Relaxed structures from a DFT study of As on N's site at the perfect screw dislocation in BN (F-43m)

They can include metastable forms and reference structures, such as a clean host or a free molecule. Learned potentials proposed many of the starting structures, and made any amorphous part.

The defect in the dipole's cell (AsB288N287, charge +2), relaxed in r2SCAN:
576
Lattice="13.5706 -12.5353 1.2763 13.1723 12.5353 -1.2763 0 0 10.2107" pbc="T T T"
N 7.885 5.971 -0.601
B 9.38 6.466 -0.475
N 9.382 8.011 -0.454
N 10.877 3.879 -0.353
N 16.776 6.035 -0.356
B 18.256 6.567 -0.432
N 15.308 3.936 -0.272
B 12.348 4.416 -0.31
B 16.77 4.483 -0.327
N 12.342 5.981 -0.335
B 13.815 6.521 -0.31
N 13.81 8.086 -0.286
B 10.859 8.554 -0.341
B 15.282 8.625 -0.279
N 10.855 10.128 -0.26
N 13.867 1.825 -0.155
B 15.311 2.375 -0.191
N 15.266 10.191 -0.2
B 12.325 10.678 -0.174
N 12.473 -0.292 0.031
N 16.855 -0.231 0.024
B 9.506 0.188 0.009
B 25.177 0.237 -0.009
B 2.754 0.284 0.02
B 13.905 0.257 -0.017
B 16.914 -1.813 0.199
N 8.154 -0.391 0.244
B 7.051 0.381 0.244
N 2.716 1.851 0.165
N 11.049 -2.402 0.252
B 4.166 2.392 0.25
N 4.163 3.946 0.341
B 19.911 -3.982 0.516
N 19.902 -2.436 0.482
B 8.086 -1.862 0.48
N 7.132 1.857 0.508
B 22.046 2.389 0.487
N 22.013 3.912 0.508
B 5.64 4.46 0.461
B 7.13 6.501 0.61
As 21.533 -0.391 0.669
B 6.574 -3.896 0.766
N 6.573 -2.338 0.815
B 21.43 -2.205 0.762
N 20.417 1.981 0.797
B 8.65 2.32 0.795
N 8.641 3.882 0.766
B 18.988 4.505 0.829
N 10.122 5.957 0.848
N 19.005 6.039 0.798
N 5.084 -4.415 0.865
N 17.518 3.965 0.939
B 10.129 4.396 0.868
B 11.6 6.49 0.921
B 16.031 6.552 0.943
N 11.595 8.056 0.947
B 20.08 0.601 1.014
B 17.495 2.42 1.036
N 13.097 3.906 0.999
B 14.56 4.449 0.994
N 14.559 6.011 0.966
N 16.028 8.112 0.965
B 13.069 8.596 1.002
B 3.555 -1.806 1.082
N 11.658 1.794 1.079
N 16.063 1.858 1.111
B 13.11 2.339 1.08
N 13.055 10.164 1.082
B 14.517 10.707 1.119
N 25.88 -0.285 1.242
N 10.29 -0.324 1.342
N 14.662 -0.261 1.301
N 3.502 -0.235 1.252
B 11.713 0.222 1.265
B 0.575 0.26 1.29
B 4.928 0.32 1.332
B 16.087 0.292 1.259
B 23.123 0.35 1.292
B 14.702 -1.831 1.435
N 18.971 -0.196 1.378
N 11.893 -10.721 1.464
B 13.348 -10.182 1.467
B 13.268 -3.935 1.55
N 13.253 -2.373 1.47
B 10.299 -1.881 1.525
N 4.911 1.874 1.525
N 13.315 -8.62 1.551
B 14.782 -8.087 1.558
N 14.769 -6.526 1.587
B 11.808 -6.026 1.63
B 16.239 -5.998 1.613
N 11.8 -4.473 1.603
N 16.23 -4.432 1.592
B 17.696 -3.919 1.637
N 17.68 -2.336 1.561
B 19.14 -1.847 1.614
N 22.855 1.849 1.594
B 10.344 -8.101 1.683
N 10.325 -6.556 1.705
N 8.839 -2.422 1.701
B 6.37 2.401 1.71
N 19.211 -6.525 1.761
B 8.83 -3.949 1.772
N 6.391 3.936 1.785
N 20.698 -4.479 1.881
B 21.246 4.467 1.888
B 7.326 -5.989 1.95
N 7.33 -4.442 1.957
B 7.887 4.422 1.956
N 7.885 5.98 1.953
B 22.211 -4.016 2.069
N 22.207 -2.48 2.123
N 19.737 3.986 2.067
B 9.377 6.478 2.081
B 18.255 6.569 2.126
N 9.376 8.033 2.104
B 4.334 -3.892 2.201
B 5.789 -1.795 2.249
N 9.428 1.772 2.227
B 19.686 2.479 2.163
N 10.877 3.88 2.201
B 12.348 4.417 2.243
B 16.77 4.484 2.231
N 12.343 5.983 2.218
N 16.776 6.037 2.198
B 13.815 6.522 2.243
B 10.853 8.57 2.212
N 4.317 -2.325 2.28
B 23.688 -1.892 2.288
N 18.243 1.904 2.322
B 10.893 2.309 2.281
N 15.308 3.937 2.282
N 13.81 8.086 2.267
B 15.282 8.625 2.274
N 10.841 10.139 2.291
N 13.866 1.825 2.399
B 15.31 2.375 2.367
N 15.265 10.191 2.353
B 12.311 10.68 2.38
N 1.31 -0.259 2.529
N 23.713 -0.301 2.485
N 5.699 -0.209 2.533
B 13.904 0.256 2.538
B 18.21 0.345 2.537
N 12.472 -0.292 2.584
N 16.829 -0.23 2.598
B 9.506 0.189 2.562
B 25.144 0.24 2.569
B 2.752 0.285 2.576
N 14.09 -10.706 2.705
B 15.544 -10.165 2.742
B 12.5 -1.857 2.723
N 2.715 1.852 2.72
B 11.146 -10.161 2.824
N 15.525 -8.603 2.825
N 14.016 -4.449 2.839
B 15.479 -3.916 2.835
N 11.049 -2.402 2.805
N 15.459 -2.348 2.757
B 16.905 -1.811 2.757
N 8.154 -0.39 2.797
B 7.051 0.382 2.797
B 4.167 2.394 2.804
N 11.099 -8.62 2.901
B 12.573 -8.094 2.861
B 16.992 -8.07 2.882
N 12.555 -6.542 2.886
N 16.987 -6.51 2.912
B 14.026 -6.009 2.863
B 11.054 -3.954 2.891
N 4.165 3.95 2.894
B 9.577 -6.025 3.03
B 18.463 -5.995 2.989
N 9.577 -4.484 3.006
N 18.458 -4.428 2.97
N 19.935 -2.345 3.017
B 8.086 -1.861 3.033
B 22.018 2.37 3.05
B 5.642 4.466 3.013
B 19.941 -3.928 3.072
N 7.133 1.858 3.06
N 22.009 3.908 3.065
N 8.081 -6.531 3.158
B 7.132 6.52 3.16
B 6.574 -3.895 3.32
B 21.443 -1.884 3.321
N 20.487 1.883 3.321
B 8.651 2.321 3.347
N 8.641 3.885 3.318
N 5.084 -4.414 3.419
N 6.573 -2.337 3.368
N 21.515 -0.375 3.429
B 10.128 4.4 3.419
B 18.99 4.506 3.386
N 10.121 5.964 3.398
N 19.003 6.044 3.357
N 17.516 3.969 3.498
B 14.56 4.45 3.548
N 14.559 6.012 3.519
B 11.599 6.495 3.472
B 16.031 6.552 3.497
N 11.593 8.062 3.498
N 16.028 8.112 3.518
B 3.555 -1.806 3.635
B 20.389 0.405 3.553
N 11.658 1.794 3.632
B 13.11 2.339 3.633
B 17.499 2.421 3.592
N 13.097 3.906 3.551
B 13.067 8.598 3.553
N 13.05 10.165 3.633
N 16.061 1.86 3.669
B 14.514 10.707 3.67
N 25.859 -0.284 3.801
N 3.502 -0.235 3.805
B 11.713 0.221 3.819
B 22.885 0.217 3.792
B 0.562 0.26 3.847
B 16.079 0.291 3.819
N 10.29 -0.324 3.895
N 14.656 -0.261 3.86
N 19.062 -0.199 3.865
B 4.928 0.32 3.884
N 11.883 -10.722 4.022
B 13.342 -10.183 4.024
N 13.252 -2.374 4.024
B 14.699 -1.83 3.989
N 13.313 -8.621 4.105
B 14.782 -8.086 4.112
N 14.771 -6.525 4.14
N 16.234 -4.428 4.144
B 13.267 -3.936 4.104
N 17.687 -2.325 4.108
B 10.299 -1.881 4.078
B 19.147 -1.798 4.14
N 22.797 1.783 4.14
N 4.911 1.875 4.077
B 10.337 -8.105 4.239
B 11.807 -6.027 4.184
B 16.242 -5.993 4.166
N 11.799 -4.474 4.157
B 17.705 -3.904 4.188
N 10.323 -6.558 4.259
N 19.215 -6.514 4.313
B 8.83 -3.948 4.326
N 8.838 -2.421 4.254
B 6.37 2.403 4.262
N 6.391 3.939 4.337
N 20.7 -4.448 4.428
B 21.248 4.456 4.436
B 7.324 -5.987 4.507
N 7.329 -4.441 4.511
B 7.887 4.426 4.506
N 7.885 5.987 4.501
B 22.194 -3.958 4.606
N 19.749 3.958 4.604
B 9.374 6.488 4.625
N 9.371 8.052 4.645
N 22.192 -2.399 4.669
B 19.717 2.43 4.682
B 18.256 6.569 4.678
B 4.334 -3.891 4.754
N 4.318 -2.325 4.833
B 23.663 -1.873 4.847
B 5.79 -1.794 4.801
N 9.427 1.771 4.779
B 10.892 2.309 4.832
N 10.877 3.879 4.751
N 15.307 3.938 4.835
B 12.348 4.417 4.794
B 16.77 4.485 4.783
N 12.343 5.983 4.768
N 16.776 6.038 4.752
B 13.815 6.522 4.794
N 13.81 8.087 4.818
B 10.851 8.576 4.76
B 15.282 8.625 4.826
N 10.841 10.143 4.846
N 18.264 1.89 4.862
B 15.311 2.376 4.919
N 15.265 10.191 4.903
B 12.307 10.681 4.929
N 23.639 -0.31 5.027
N 13.866 1.825 4.953
N 1.305 -0.26 5.081
N 12.471 -0.292 5.139
N 5.7 -0.209 5.084
N 16.858 -0.23 5.134
B 9.506 0.189 5.115
B 25.091 0.235 5.11
B 2.75 0.285 5.127
B 13.902 0.256 5.092
B 18.272 0.337 5.053
N 14.084 -10.707 5.259
B 15.541 -10.166 5.295
N 15.464 -2.346 5.309
B 12.499 -1.857 5.277
B 16.912 -1.805 5.302
B 7.051 0.382 5.348
N 2.714 1.851 5.272
B 11.107 -10.204 5.372
N 15.524 -8.603 5.378
B 12.563 -8.107 5.413
B 16.992 -8.069 5.434
N 12.55 -6.549 5.438
B 14.025 -6.012 5.416
N 14.016 -4.45 5.391
B 11.053 -3.955 5.444
B 15.482 -3.915 5.386
N 11.049 -2.402 5.358
N 8.154 -0.39 5.35
B 4.166 2.394 5.356
N 4.165 3.949 5.446
N 11.08 -8.643 5.454
N 16.988 -6.508 5.465
B 18.466 -5.989 5.541
N 18.462 -4.421 5.523
B 9.576 -6.027 5.583
N 9.576 -4.485 5.559
B 19.943 -3.911 5.622
N 19.942 -2.334 5.577
B 8.086 -1.861 5.586
N 7.132 1.858 5.611
B 22.015 2.349 5.59
N 22.009 3.898 5.616
B 5.642 4.465 5.565
N 8.08 -6.535 5.711
B 7.132 6.517 5.711
B 6.574 -3.895 5.873
N 6.573 -2.337 5.921
B 21.44 -1.862 5.905
N 20.491 1.875 5.873
B 8.65 2.321 5.898
N 8.641 3.883 5.868
B 18.997 4.491 5.927
N 10.122 5.958 5.942
N 19.006 6.035 5.904
N 5.084 -4.413 5.973
N 17.521 3.962 6.045
B 10.128 4.398 5.967
B 11.6 6.492 6.021
B 16.031 6.553 6.048
N 11.596 8.058 6.046
B 20.395 0.409 6.145
B 17.511 2.414 6.13
N 13.095 3.906 6.103
B 14.559 4.45 6.099
N 14.558 6.012 6.071
N 16.028 8.113 6.071
B 13.069 8.597 6.103
B 3.555 -1.806 6.186
N 21.505 -0.373 6.187
N 11.657 1.794 6.184
N 16.069 1.858 6.217
B 13.109 2.34 6.185
N 13.055 10.164 6.181
B 14.518 10.707 6.219
N 25.843 -0.285 6.344
N 10.29 -0.324 6.448
N 14.666 -0.26 6.409
N 3.503 -0.235 6.355
N 19.055 -0.198 6.407
B 11.712 0.221 6.371
B 22.878 0.212 6.369
B 0.555 0.259 6.392
B 4.928 0.319 6.435
B 16.096 0.292 6.358
B 14.704 -1.829 6.54
N 11.862 -10.732 6.573
B 13.33 -10.19 6.574
N 13.254 -2.374 6.576
B 10.299 -1.881 6.631
N 4.911 1.874 6.629
N 13.306 -8.627 6.657
B 14.778 -8.089 6.664
N 14.769 -6.527 6.692
B 11.805 -6.031 6.736
B 16.242 -5.994 6.718
N 11.799 -4.475 6.709
N 16.236 -4.428 6.697
B 13.267 -3.937 6.655
B 17.707 -3.904 6.739
N 17.691 -2.325 6.662
B 19.141 -1.79 6.679
N 22.8 1.786 6.7
B 10.332 -8.115 6.79
N 10.322 -6.562 6.811
N 8.838 -2.422 6.807
B 6.37 2.4 6.813
N 19.215 -6.515 6.865
B 8.83 -3.95 6.879
N 6.39 3.935 6.888
N 20.704 -4.452 6.981
B 21.254 4.45 6.982
B 7.326 -5.992 7.057
N 7.329 -4.443 7.064
B 7.886 4.42 7.057
N 7.885 5.974 7.052
B 22.201 -3.975 7.157
N 22.208 -2.417 7.238
B 19.722 2.43 7.22
N 19.753 3.953 7.154
B 9.38 6.467 7.171
B 18.256 6.567 7.226
N 9.384 8.011 7.185
B 4.334 -3.891 7.306
N 9.427 1.771 7.332
N 10.876 3.879 7.303
B 12.347 4.417 7.346
B 16.771 4.483 7.33
N 12.342 5.982 7.321
N 16.776 6.036 7.302
B 13.815 6.522 7.347
B 10.861 8.557 7.309
N 4.317 -2.325 7.385
B 23.677 -1.885 7.402
B 5.789 -1.795 7.354
N 18.269 1.889 7.412
B 10.892 2.309 7.385
N 15.307 3.937 7.385
N 13.81 8.086 7.371
B 15.282 8.625 7.378
N 10.858 10.128 7.394
N 13.866 1.825 7.502
B 15.312 2.375 7.466
N 15.266 10.191 7.456
B 12.326 10.677 7.477
N 1.31 -0.26 7.625
N 23.658 -0.309 7.59
N 5.7 -0.21 7.637
B 13.905 0.257 7.641
B 18.268 0.344 7.582
N 12.473 -0.292 7.689
N 16.866 -0.23 7.688
B 9.506 0.188 7.667
B 25.114 0.235 7.658
B 2.753 0.284 7.675
N 14.08 -10.709 7.808
B 15.538 -10.168 7.845
B 12.501 -1.857 7.828
N 2.714 1.85 7.822
B 11.107 -10.206 7.922
N 15.522 -8.605 7.93
N 14.016 -4.451 7.943
B 15.482 -3.916 7.938
N 11.049 -2.403 7.91
N 15.466 -2.346 7.861
B 16.915 -1.807 7.854
N 8.154 -0.391 7.903
B 7.051 0.381 7.901
B 4.165 2.392 7.907
N 11.081 -8.645 8.007
B 12.561 -8.109 7.965
B 16.991 -8.071 7.986
N 12.549 -6.55 7.991
N 16.987 -6.511 8.017
B 14.024 -6.013 7.967
B 11.053 -3.956 7.996
N 4.163 3.945 7.998
B 9.576 -6.029 8.134
B 18.465 -5.996 8.093
N 9.576 -4.486 8.111
N 18.463 -4.426 8.076
N 19.962 -2.344 8.147
B 8.086 -1.862 8.138
B 22.042 2.344 8.124
B 5.639 4.458 8.116
B 19.947 -3.931 8.177
N 7.132 1.856 8.164
N 22.013 3.895 8.167
N 8.082 -6.539 8.262
B 7.128 6.497 8.262
B 6.574 -3.896 8.424
N 20.514 1.851 8.406
N 8.641 3.881 8.422
N 5.084 -4.415 8.523
N 6.573 -2.337 8.473
B 21.466 -1.944 8.472
B 8.65 2.32 8.451
B 10.128 4.396 8.523
B 18.993 4.5 8.47
N 10.122 5.954 8.5
N 19.005 6.038 8.452
N 17.518 3.964 8.593
N 14.558 6.011 8.624
B 11.6 6.488 8.576
B 16.031 6.552 8.6
N 11.597 8.054 8.602
N 16.028 8.112 8.623
B 3.556 -1.806 8.739
B 20.402 0.418 8.692
N 11.658 1.794 8.737
B 13.109 2.339 8.737
B 17.501 2.42 8.673
N 13.096 3.906 8.656
B 14.56 4.449 8.651
B 13.07 8.595 8.658
N 13.058 10.163 8.737
N 16.065 1.858 8.765
B 14.52 10.707 8.774
N 21.57 -0.391 8.93
N 25.88 -0.285 8.884
N 3.503 -0.236 8.907
B 11.713 0.222 8.923
B 22.989 0.227 8.912
B 0.575 0.259 8.937
B 16.09 0.293 8.905
N 10.29 -0.324 9
N 14.665 -0.26 8.959
N 19.086 -0.203 8.977
B 4.928 0.319 8.988
N 11.871 -10.731 9.124
B 13.336 -10.189 9.125
N 13.254 -2.374 9.128
B 14.704 -1.83 9.091
N 13.308 -8.626 9.209
B 14.779 -8.09 9.216
N 14.768 -6.528 9.244
N 16.232 -4.431 9.248
B 13.267 -3.936 9.207
N 17.69 -2.332 9.215
B 10.299 -1.881 9.183
N 22.824 1.788 9.248
N 4.91 1.873 9.182
B 10.336 -8.113 9.341
B 11.806 -6.03 9.288
B 16.239 -5.999 9.27
N 11.8 -4.475 9.261
B 17.701 -3.917 9.291
B 19.144 -1.832 9.252
N 10.323 -6.562 9.363
N 19.21 -6.528 9.417
B 8.83 -3.949 9.43
N 8.839 -2.422 9.359
B 6.369 2.399 9.367
N 6.39 3.933 9.442
N 20.698 -4.488 9.532
B 21.255 4.458 9.528
B 7.327 -5.991 9.606
N 7.33 -4.443 9.615
B 7.886 4.418 9.613
B 22.218 -4.048 9.692
N 22.228 -2.541 9.749
N 19.746 3.972 9.694
B 19.683 2.477 9.786
B 4.334 -3.892 9.858
N 4.318 -2.325 9.938
B 23.72 -1.921 9.947
B 5.789 -1.795 9.907
N 9.427 1.771 9.885
B 10.892 2.309 9.938
N 18.249 1.899 9.954
N 23.771 -0.307 10.108
B 18.233 0.358 10.115
N 1.313 -0.26 10.181
N 5.699 -0.21 10.19
N 14.089 -10.708 10.359
B 15.542 -10.167 10.397
N 15.465 -2.347 10.413
B 12.501 -1.857 10.38
B 11.129 -10.196 10.476
N 15.523 -8.606 10.482
B 12.567 -8.104 10.518
B 16.988 -8.075 10.538
N 12.552 -6.547 10.543
B 14.025 -6.012 10.52
N 14.016 -4.45 10.496
B 11.054 -3.954 10.548
B 15.481 -3.917 10.491
N 11.087 -8.639 10.56
N 16.981 -6.519 10.569
B 18.454 -6.012 10.646
N 18.442 -4.456 10.628
B 9.577 -6.026 10.685
N 9.577 -4.485 10.663
N 8.082 -6.536 10.813
